| compound | functional | breaking Si-F bond distance at the TS [Å] | absolute value of the transition-state imaginary frequency, frozen slab [cm⁻¹] | total net Bader charge of the adsorbed species in the TS geometry [e] | zero-point energy contribution to the forward activation barrier [eV] |
|---|---|---|---|---|---|
| SiF2CH3(a) → SiFCH3(a) + F(a) on CoSi2(110)-Co/Si | rev-vdW-DF2 | 2.64 | 41 | -0.47 | -0.04 |